First-principles data

Compound	Symmetry	System	Functional	Remark	Result
In4Ga2AlAsSb6	Cm	-	HISS	-	m_h* (harmonic average over directions) 0.119 m_0; energy of mixing ΔE_mix (reference states: Ga₆AlAsSb₆ and In₆AlAsSb₆, both in space group Imm2) 7.068 meV/atom
HFeO₂	#1	-	MN15	-	net spin moment 0.00 μ_B/atom
ScBr₂I	#12	at 2 GPa	r²SCAN+D3(BJ)	without LO-TO splitting	highest-frequency Γ mode without LO–TO splitting 281 cm-1
Ag₂CrInO₄	#12	-	r2SCAN meta-GGA	not the ground state	speed of sound (shear waves, polycrystal) 2.328 km s⁻¹; Debye temperature from elastic constants 330.0 K